DFT results

Crystal  System  Method  Remark  Result
polar Pca2₁ phase of Hf$_{0.5}$Zr$_{0.5}$O$_2$ with 6.25 cat.% Gd and compensating vacancies on 1.56% of O sites  (001) layer biaxially strained by +1%, one Hf$_{15}$Zr$_{15}$Gd$_2$O$_{63}$ quasirandom cell, no configurational averaging  DFT (PBEsol)  not checked against measurements; 4f levels left out  calculated band-gap energy (counting any defect levels) 3.37 eV
anion-substituted WZ AlN ([P] = 2.08% of anions)  σ = 0, Al$_{48}$PN$_{47}$ supercell  r2SCAN meta-GGA  the same calculation in HSE06 missed its lab check  calculated band-gap energy (counting any defect levels) 4.11 eV
perovskite SrTiO3 with 2 Ta for Ti and 1 Sr vacancy in 8 formula units  lowest arrangement found, stress-free, space group P2  DFT (PBEsol)  not checked against measurements  calculated band-gap energy 1.98 eV
zinc-blende-type GaN alloyed with Ca and Ti at cation fractions of 4.17% and 4.17%, respectively  unstressed, disorder represented by a single Ga$_{44}$Ca$_2$Ti$_2$N$_{48}$ quasirandom cell  DFT (PBEsol)  the same calculation in HSE06 missed its lab check  calculated band-gap energy (counting any defect levels) 1.32 eV
rock salt AlN with Ga on 16.7% of the cation sites  stress-free, one quasi-random Al40Ga8N48 cell  HSE06 on r²SCAN+rVV10 geometries  this method missed its lab check  calculated band-gap energy (counting any defect levels) 4.92 eV
tetragonal (P42/nmc) HfO$_2$ co-doped with 12.5 at.% Gd and 12.5 at.% Ta (cation basis)  unstressed, disorder represented by a single Hf$_{24}$Gd$_4$Ta$_4$O$_{64}$ quasirandom cell  HSE06 hybrid DFT  not checked against measurements; the tetragonal cell is distorted, and is tetragonal only on average; 4f levels left out  calculated band-gap energy (counting any defect levels) 5.33 eV
polar Pca2₁ phase of Hf$_{0.5}$Zr$_{0.5}$O$_2$ with 3.12 cat.% Sr and compensating vacancies on 1.56% of O sites  unstressed, disorder represented by a single Zr$_{16}$Hf$_{15}$SrO$_{63}$ quasirandom cell  r2SCAN meta-GGA  not checked against measurements  calculated band-gap energy (counting any defect levels) 4.09 eV
centrosymmetric orthorhombic (Pbcn) HfO$_2$ with Ce dopants on 9.38% of the metal sites  unstressed, disorder represented by a single Hf$_{29}$Ce$_3$O$_{64}$ quasirandom cell  DFT (PBEsol)  not checked against measurements  calculated band-gap energy (counting any defect levels) 2.16 eV
(Mg, Ti) co-doped layered hexagonal AlN with 4.17% Mg and 4.17% Ti on the cation sites, layers held flat  unstressed, disorder represented by a single Al$_{44}$Mg$_2$Ti$_2$N$_{48}$ quasirandom cell  r²SCAN+rVV10  the same calculation in HSE06 missed its lab check  calculated band-gap energy (counting any defect levels) 2.10 eV
tetragonal (P42/nmc) HfO$_2$ co-doped with 3.12 at.% Al and 3.12 at.% Nb (cation basis)  unstressed, disorder represented by a single Hf$_{30}$AlNbO$_{64}$ quasirandom cell  HSE06 on r²SCAN+rVV10 geometries  not checked against measurements  calculated band-gap energy (counting any defect levels) 4.93 eV
Y-doped wurtzite Al$_{0.75}$Sc$_{0.25}$N with Y on 2.08% of cation sites  unstressed, disorder represented by a single Al$_{35}$Sc$_{12}$YN$_{48}$ quasirandom cell  HSE06 on r²SCAN+rVV10 geometries  this method missed its lab check  calculated band-gap energy (counting any defect levels) 4.76 eV
polar orthorhombic (Pca21) ZrO2 with Gd on 6.25% of the cation sites and compensating vacancies on 1.56% of the O sites  (111) film at 0% biaxial strain, one quasi-random Zr30Gd2O63 cell, lowest unconstrained path found for polarization reversal in 32 formula units  HSE06 on r²SCAN+rVV10 geometries  4f levels left out  calculated band-gap energy (at the transition state) 5.43 eV
monoclinic HfO$_2$ (P21/c) alloyed with Y and Nb at 12.5% and 12.5% of the metal sites, respectively  unstressed, disorder represented by a single Hf$_{24}$Y$_4$Nb$_4$O$_{64}$ quasirandom cell  HSE06 on r²SCAN+rVV10 geometries  not checked against measurements  calculated band-gap energy (counting any defect levels) 4.34 eV
layered hexagonal (held flat) Al0.67Sc0.33N with Mg on 2.08% of the cation sites and Ti on 2.08% of the cation sites  stress-free, one quasi-random Al30Sc16TiMgN48 cell  DFT-LDA  the same calculation in HSE06 missed its lab check  calculated band-gap energy (counting any defect levels) 1.40 eV
a (100) superlattice of rutile TiO2 and HfO2  3 and 1 cation planes in turn, stress-free, space group P2  DD-PBE0 on r²SCAN+rVV10 geometries  not checked against measurements  calculated band-gap energy 3.49 eV
wurtzite GaN with Zn on 18.8% of the cation sites and compensating vacancies on 6.25% of the N sites  zero stress, one Ga$_{39}$Zn$_9$N$_{45}$ SQS supercell, best unconstrained minimum-energy path found for switching 48 f.u.  HSE06 on r²SCAN+rVV10 geometries  -  calculated band-gap energy (at the transition state) 1.74 eV
polar Pca2₁ phase of HfO$_2$ with 3.12 cat.% Ba and compensating vacancies on 1.56% of O sites  (111) layer biaxially strained by +1%, one Hf$_{31}$BaO$_{63}$ quasirandom cell, no configurational averaging  HSE06 on r²SCAN+rVV10 geometries  not checked against measurements  calculated band-gap energy (counting any defect levels) 5.59 eV
180° ferroelectric domain wall parallel to (110) in the polar orthorhombic (Pca2_1) phase of Zr$_{0.75}$Hf$_{0.25}$O$_2$  with the tetragonal pattern reversed and the polar layers in register, cations ordered with one Hf in each 12-atom cell  HSE06 on r²SCAN+rVV10 geometries  not checked against measurements  calculated band-gap energy (of a single domain, on the supercell's k-mesh) 5.60 eV; calculated band-gap energy (with the walls, on the supercell's k-mesh) 5.61 eV; VBM shift relative to a single domain -0.02 eV; conduction-band edge shift relative to a single domain -0.01 eV
periodic stack of TiO$_2$ and GeO$_2$ (110) layers sharing one rutile lattice  3 and 1 cation planes in turn, stress-free, space group Pmmm  HSE06 on r²SCAN+rVV10 geometries  not checked against measurements  calculated band-gap energy 3.27 eV
Hf$_{0.5}$Zr$_{0.5}$O$_2$ in the tetragonal P42/nmc structure with Mg replacing 6.25% of the cations, charge-balanced by vacancies on 3.12% of the O sites  unstressed, disorder represented by a single Hf$_{15}$Zr$_{15}$Mg$_2$O$_{62}$ quasirandom cell  DFT-LDA  not checked against measurements  calculated band-gap energy (counting any defect levels) 4.12 eV
polar Pca2₁ phase of HfO$_2$ with 6.25 cat.% Pb and compensating vacancies on 3.12% of O sites  σ = 0, one Hf$_{30}$Pb$_2$O$_{62}$ SQS supercell, coherent polarization reversal with polar/spacer layer exchange  HSE06 on r²SCAN+rVV10 geometries  -  calculated band-gap energy (at the transition state) 4.37 eV
tetragonal (P42/nmc) HfO2 with W on 6.25% of the cation sites and compensating vacancies on 3.12% of the cation sites  stress-free, one quasi-random Hf29W2O64 cell  HSE06 on r²SCAN+rVV10 geometries  not checked against measurements; the tetragonal cell is distorted, and is tetragonal only on average  calculated band-gap energy (counting any defect levels) 4.27 eV
titanium-doped rocksalt Al$_{0.67}$Sc$_{0.33}$N, dopant site fraction 6.25%, compensating cation-vacancy site fraction 2.08%  unstressed, disorder represented by a single Al$_{28}$Sc$_{16}$Ti$_3$N$_{48}$ quasirandom cell  HSE06 on r²SCAN+rVV10 geometries  this method missed its lab check  calculated band-gap energy (counting any defect levels) 1.75 eV
Si-substituted Pca2₁ ZrO$_2$, 6.25% of cation sites  -1% biaxially strained (001) film, disorder represented by a single Zr$_{30}$Si$_2$O$_{64}$ SQS, concerted polarization flip via Pbcm as the oxygens pass between cations from one side of their plane to the other  HSE06 on r²SCAN+rVV10 geometries  -  calculated band-gap energy (at the transition state) 5.48 eV
zinc-blende-type AlN alloyed with Zn and Ti at cation fractions of 12.5% and 12.5%, respectively  unstressed, disorder represented by a single Al$_{36}$Zn$_6$Ti$_6$N$_{48}$ quasirandom cell  DFT (PBEsol)  the same calculation in HSE06 missed its lab check  calculated band-gap energy (counting any defect levels) 1.69 eV
t-phase Hf$_{0.5}$Zr$_{0.5}$O$_2$ (space group P42/nmc) with 12.5 cation% Ce  film constrained in plane to the (001) net of the polar phase, biaxially strained by -2%, own lowest-energy orientation, alloy modeled by one Hf$_{14}$Zr$_{14}$Ce$_4$O$_{64}$ SQS  r2SCAN meta-GGA  not checked against measurements; the tetragonal cell is distorted, and is tetragonal only on average  calculated band-gap energy (counting any defect levels) 2.44 eV
rutile TiO2 with 1 Zr for Ti in 8 formula units  (101) film clamped to the lattice of RuO2, space group P-1  HSE06 on r²SCAN+rVV10 geometries  not checked against measurements; for one orientation of the dopants  calculated band-gap energy 3.54 eV
monoclinic (P21/c) HfO2 with In on 3.12% of the cation sites and Nb on 3.12% of the cation sites  stress-free, one quasi-random Hf30InNbO64 cell  DFT (PBEsol)  not checked against measurements  calculated band-gap energy (counting any defect levels) 3.01 eV
180° ferroelectric domain wall parallel to (110) in the polar orthorhombic (Pca2_1) phase of Hf$_{0.5}$Zr$_{0.5}$O$_2$  with the tetragonal pattern kept and the polar layers shifted by half a cell, cations ordered in planes that alternate along a  HSE06 on r²SCAN+rVV10 geometries  not checked against measurements  calculated band-gap energy (of a single domain, on the supercell's k-mesh) 5.75 eV; calculated band-gap energy (with the walls, on the supercell's k-mesh) 5.75 eV; VBM shift relative to a single domain 0.04 eV; conduction-band edge shift relative to a single domain 0.04 eV
polar orthorhombic (Pca21) Hf0.5Zr0.5O2 with Se on 3.12% of the anion sites  unstressed, disorder represented by a single Hf$_{16}$Zr$_{16}$O$_{62}$Se$_2$ quasirandom cell  DFT (PBEsol)  not checked against measurements  calculated band-gap energy (counting any defect levels) 2.11 eV
zb-ZnO:Sr with Sr on 16.7% of cation sites  unstressed, disorder represented by a single Zn$_{40}$Sr$_8$O$_{48}$ quasirandom cell  DFT (PBEsol)  the same calculation in HSE06 missed its lab check  calculated band-gap energy (counting any defect levels) 1.06 eV
anatase TiO2 with 4 interstitial H and 1 Ti vacancy in 8 formula units  lowest-energy configuration found, zero stress, space group P1  HSE06 on r²SCAN+rVV10 geometries  not checked against measurements  calculated band-gap energy 3.71 eV